Computed values

* KLaTa2O6 (space group Fm-3m), F-for-O substitution, 16.7% F doping: DFT (LDA) density of states within about 0.4 eV of the Fermi level 0.361 states/eV per atom
* Ti4GaN2 (space group Cmcm), O substituting for N, 25% O: DFT-r2SCAN density of states within about 0.4 eV of the Fermi level 0.489 states/eV per atom
* Zr2O (space group P312), neutral O vacancy (site 3 of 5), 36-atom supercell: vdW-DF3-opt1 density of states within about 0.4 eV of the Fermi level 0.523 states/eV per atom
* TaIrSi (space group Pnma), Sc-for-Ta substitution, 1/8 substitution: TM density of states within about 0.4 eV of the Fermi level 0.382 states/eV per atom
* PtPd3In4 (space group R3), neutral Pd-on-In antisite defect (next to 6 In, 6 Pd and 1 Pt), 32-atom supercell: vdW-DF density of states within about 0.4 eV of the Fermi level 0.389 states/eV per atom
* AlSbSe4 (space group C2/m), neutral Al self-interstitial, 36-atom supercell: optB88-vdW density of states within about 0.4 eV of the Fermi level 0.225 states/eV per atom
* Au2Ag (space group Cmcm), neutral Ag vacancy, 36-atom supercell: HSE12 density of states within about 0.4 eV of the Fermi level 0.217 states/eV per atom
* Sr2Pt4NiGe3 (space group P-4m2), neutral Ni-on-Pt antisite defect (site 3 of 3), 30-atom supercell: BEEF-vdW density of states within about 0.4 eV of the Fermi level 0.706 states/eV per atom
* AuAg5Zn6 (space group P-1), neutral Zn vacancy (12-fold site), 24-atom supercell: DFT-HSE06 (remark: doubtful: the k-mesh, or the interpolation on it, may be too coarse) density of states within about 0.4 eV of the Fermi level 0.233 states/eV per atom
* Ta4Al3 (space group P6/mmm), vanadium-for-Ta substitution (8-fold site), 1/16 substitution: r2SCAN+D3(BJ)+SOC density of states within about 0.4 eV of the Fermi level 0.707 states/eV per atom
* Pt2Si (space group P31m), Zn substituting for Pt (4-fold site), 1 in 18: DFT-PBEsol density of states within about 0.4 eV of the Fermi level 0.138 states/eV per atom
* Ru2CoCu4Al (space group R3m), Mn substituting for Ru (next to 3 Al, 1 Co, 7 Cu and 3 Ru), 1 in 8: DFT (LDA) density of states within about 0.4 eV of the Fermi level 0.800 states/eV per atom, spin polarisation near the Fermi level -18.08 %, net spin moment of the cell 11.29 μB, largest spin moment on one atom 3.168 μB
* Ni4AuIn (space group F-43m): r2SCAN-L (remark: not the ground state; doubtful) density of states within about 0.4 eV of the Fermi level 1.084 states/eV per atom
* NbSn2PtTe7Se (space group Pm): rev-vdW-DF2 density of states within about 0.4 eV of the Fermi level 0.574 states/eV per atom
* FePt (space group Pmma), neutral Pt vacancy, 32-atom cell: DFT-PBEsol density of states within about 0.4 eV of the Fermi level 0.888 states/eV per atom, net spin moment of the cell 0.097 μB, largest spin moment on one atom 2.855 μB
* HfFe5 (space group F-43m), neutral Hf-on-Fe antisite defect (16-fold site), 24-atom supercell: N12 density of states within about 0.4 eV of the Fermi level 0.994 states/eV per atom, spin polarisation near the Fermi level -26.57 %, net spin moment of the cell 36.52 μB, largest spin moment on one atom 2.706 μB
* Hf3Zr4TiN8 (space group Cm), neutral N interstitial, 48-atom cell: DFT-PBEsol density of states within about 0.4 eV of the Fermi level 0.312 states/eV per atom
* WIr2In (space group P4/mmm): r2SCAN+SOC density of states within about 0.4 eV of the Fermi level 0.477 states/eV per atom
* RuPtCuAl (space group Pmmm): BEEF-vdW density of states within about 0.4 eV of the Fermi level 0.777 states/eV per atom
* Ti3Rh2Pt2 (space group C2/m), Al-for-Pt substitution, 1/8 substitution: DFT-HSE06 density of states within about 0.4 eV of the Fermi level 0.447 states/eV per atom
* TaMoS3Se (space group P3m1): r2SCAN+D3(BJ) density of states within about 0.4 eV of the Fermi level 0.341 states/eV per atom
* MnGe2 (space group I4/mcm), Zn-for-Mn substitution, 1/8 substitution: DFT-r2SCAN (remark: doubtful: the cells may differ in a second way, such as a distortion that only some of them made, so their differences needn't come from the stated change) density of states within about 0.4 eV of the Fermi level 0.396 states/eV per atom, spin polarisation near the Fermi level -18.30 %, largest spin moment on one atom 3.380 μB
* Pd3Te4 (space group I41/amd), Pt substituting for Pd (4-fold site), 1 in 12: TM density of states within about 0.4 eV of the Fermi level 0.562 states/eV per atom
* Pd4Ag3 (space group Immm): DFT-HSE06 density of states within about 0.4 eV of the Fermi level 0.434 states/eV per atom